First-principles data

nickel sesquioxide in Ia-3 by r²SCAN+U → net moment 0.40 μB per atom
TaMoO4 (tantalum molybdenum oxide) in I4_1md by r²SCAN+U → energy of formation -2.71 eV per atom
ZrMn4Si2 in P42/mnm by r2SCAN meta-GGA → largest atomic moment 2.83 μB, magnetisation 0.00 T, size of the spin polarisation at Fermi level 0.00 %, lead of parallel spins over the best other order -202 meV per magnetic atom
HoMnPS in P6_3mc by r²SCAN+rVV10 → energy of formation -1.51 eV per atom